Computed values

Formula & Symmetry & Case & Method & net magnetization [μ_B/atom] \\
\hline
NiRb₂Br₅ (100) & I4mm, No. 107 & 18.6 Å thick layer & HISS & 0.12 \\
Ni₂Fe₃ (100) & Pmna, No. 53 & 4.0 Å thick layer & PBEsol+SOC & 1.93 \\
CoCaF₄ & I4₁/a, No. 88 & - & PBEsol+U & 0.50 \\
Y2Fe2CSn2 & C2/m & (010) surface, 8.1 Å film & hybrid DFT (HSE06) & 0.62 \\
L21 InPd₂Mn (110) & - & 8.9 Å thick layer & DFT (r2SCAN) & 1.15 \\
FePt2 & - & (10-10) film, about 13 Å thick & DFT (r2SCAN) & 1.37 \\
Fe₄Mn (0001) & R3̄m, No. 166 & 4.0 Å thick layer & WC & 2.27 \\
KIrF6 & R-3m & (11-20) surface, 3.8 Å film & hybrid DFT (HSE06) & 0.25 \\